{"compound": "Ca12Co7FeO24", "space_group": "P2", "method": "r2SCAN+U", "magnetisation [T]": 0.024}
{"compound": "SrNi2Ir intermetallic", "space_group": "R-3m", "method": "r2SCAN", "magnetisation [T]": 0.14, "spin polarisation at Fermi level [%]": -76}
{"compound": "Hf3Fe2Rh", "space_group": "P4/mmm", "method": "r2SCAN", "magnetisation [T]": 0.12, "spin polarisation at Fermi level [%]": 44}
{"compound": "VP4 (vanadium phosphide)", "space_group": "C2/c", "method": "r2SCAN", "magnetisation [T]": 0.071, "spin polarisation at Fermi level [%]": -14}
{"compound": "CsBe2NpCl8 (cesium beryllium neptunium chloride)", "space_group": "R-3", "method": "r2SCAN+rVV10", "magnetisation [T]": 0.15}
{"compound": "La2Mg2Co15 intermetallic", "space_group": "R-3m", "method": "r2SCAN", "magnetisation [T]": 1.07, "spin polarisation at Fermi level [%]": -61}
{"compound": "K3Ce3NpS8 (potassium cerium neptunium sulfide)", "space_group": "R-3m", "method": "r2SCAN+rVV10", "magnetisation [T]": 0.16}
{"compound": "Sc6Ir5Au", "space_group": "Cmmm", "method": "r2SCAN", "magnetisation [T]": 0.023, "spin polarisation at Fermi level [%]": 10}
{"compound": "ordered Ni3Sn0.2Ge0.8", "space_group": "P4/mmm", "method": "r2SCAN", "magnetisation [T]": 0.033, "spin polarisation at Fermi level [%]": -41}
{"compound": "V3Sb2", "space_group": "C2/m", "method": "r2SCAN", "magnetisation [T]": 0.24, "spin polarisation at Fermi level [%]": -2}
{"compound": "CoSiF6·6H2O", "space_group": "P-1", "method": "r2SCAN+U+rVV10", "magnetisation [T]": 0.16}
{"compound": "CoNi", "space_group": "R-3m", "method": "r2SCAN", "magnetisation [T]": 1.39, "spin polarisation at Fermi level [%]": -71, "observed": "Co0.5Ni0.5 (alloy, fcc, Fm-3m): saturation moment per atom = 1.173 μB (298 K)"}
{"compound": "Ti3N2", "space_group": "P-3m1", "method": "r2SCAN", "magnetisation [T]": 0.12, "spin polarisation at Fermi level [%]": -2}
{"compound": "NiPt2F11 (nickel platinum fluoride)", "space_group": "Ibam", "method": "r2SCAN+U+rVV10", "magnetisation [T]": 0.19, "spin polarisation at Fermi level [%]": -96}
{"compound": "Sr2CrN3", "space_group": "Cmcm", "method": "r2SCAN", "magnetisation [T]": 0.047, "spin polarisation at Fermi level [%]": 59}
{"compound": "BaCuNpS4 (barium copper neptunium sulfide)", "space_group": "P2_1/m", "method": "r2SCAN", "magnetisation [T]": 0.23, "spin polarisation at Fermi level [%]": 68}
{"compound": "KCaPuCl6", "space_group": "P-31c", "method": "r2SCAN+U", "magnetisation [T]": 0.20}
{"compound": "Cu3Mn4O12", "space_group": "Im-3", "method": "r2SCAN+U", "magnetisation [T]": 0.047, "spin polarisation at Fermi level [%]": 62}
{"compound": "Ag6HgF12 (silver mercury fluoride)", "space_group": "R-3", "method": "r2SCAN", "magnetisation [T]": 0.16, "spin polarisation at Fermi level [%]": -100}
{"compound": "C3H12CuN2O9S", "space_group": "P-1", "method": "r2SCAN+rVV10", "magnetisation [T]": 0.046}
{"compound": "Sr2GdTaO6 (strontium gadolinium tantalum oxide)", "space_group": "P2_1/c", "method": "r2SCAN", "magnetisation [T]": 0.57}
{"compound": "FeAl2 intermetallic", "space_group": "Cmcm", "method": "r2SCAN", "magnetisation [T]": 0.48, "spin polarisation at Fermi level [%]": -15}
{"compound": "Ti4Co9 intermetallic", "space_group": "R-3m", "method": "r2SCAN", "magnetisation [T]": 0.79, "spin polarisation at Fermi level [%]": -20}
{"compound": "YZrCo6B4 (yttrium zirconium cobalt boride)", "space_group": "Pmmm", "method": "r2SCAN", "magnetisation [T]": 0.025, "spin polarisation at Fermi level [%]": 15}